[PBEsol] SrMg2F6 (P-31m): volume = 13.7 Å³ per atom
[HSE06] AgH2SO5 (P-1), neutral Ag-site vacancy (V_Ag) (site 1 of 2), 36-atom supercell, referenced to the pure elements (remark: doubtful: it includes the strain energy of another functional's geometry): formation energy = 0.99 eV
[SevenNet-0 (machine-learned potential)] Sr2CuFeO3S (P4/nmm), (100)-oriented surface, 7.7 Å thick: surface energy = 0.66 J/m²
[PET-OMat-S (machine-learned potential)] FeSb2Se4 (P-1), Br substituting for Se (site 2 of 4), 1 in 16 (remark: not the ground state; doubtful: the cells may differ in a second way, such as a distortion that only some of them made, so their differences needn't come from the stated change): substitution energy = -0.81 eV
[PBEsol] Rb2CdSnTe4 (I-42m), neutral Cd-site vacancy (V_Cd), 32-atom supercell, referenced to the pure elements: formation energy = 2.65 eV
[r2SCAN] Ni5S7O (Cm): mean distance from O to its 3 nearest neighbours = 1.949 Å, mean distance from S to its 3 nearest neighbours = 2.234 Å
[PBEsol] Hf6TiMnPd4 (I4mm) (remark: not the ground state): volume = 17.8 Å³ per atom
[vdW-DF] AlGeO3 (P-31m), (10-10) surface, 16.8 Å film: ionization energy = 6.72 eV
[SevenNet-l3i5 (machine-learned potential)] Hg2ZnS3 (Cmc2_1): lowest optical phonon at the zone centre (negative if imaginary) = 30.06 cm⁻¹
[PBEsol] IrNi5Au2 (Immm) (remark: doubtful): density of states within about 0.4 eV of the Fermi level = 1.678 states/eV per atom, spin polarisation near the Fermi level = -19.58 %, largest spin moment on one atom = 0.380 μB
[r2SCAN+SOC] Pb3S2I2 (C2/m), (001)-oriented surface, 16.2 Å thick: electron affinity = 4.27 eV
[r2SCAN] TiCl2, sheet: ionization energy = 4.38 eV